formula, case, functional, remark, "log10 of the reaction rate per bond in s⁻¹ at 25 °C, in equilibrium with the gas at 1 bar"
amorphous SiOCN with 11% H (modelled as Si40O40N18C10H14), "reaction Si-C + HCl → Si-Cl + H-C of one molecule with one Si-C bond, at one 1.98 Å bond picked for a low transition state, with the attacked Si bonded to 3 O and 1 C, and the leaving C to 2 H and 2 Si at angles of 101°, 102° and 140° to the bond", transition-state theory on r2SCAN+rVV10, not checked against measurements; the glass is a bond-switching model; may be several orders of magnitude too high; includes a lasting rearrangement of the glass; a higher saddle may lie on the way; no tunnelling or back reaction, -8.0
InGaZnO4 glass, "reaction Ga-O + CH3OH → Ga-OCH3 + H-O of one molecule with one Ga-O bond, at one 1.91 Å bond chosen for a low-energy saddle point, where the Ga under attack has 5 O neighbours and the leaving O has 2 Ga and 1 In, its other bonds lying at 104° and 105° to this one", transition-state theory on r2SCAN+rVV10, "not checked against measurements; a learned potential made the glass; other bonds change too; may be several orders of magnitude too high; the search is unsure in glasses with a metal; rough, as the saddle's unstable mode wasn't resolved; no tunnelling or back reaction", -7.2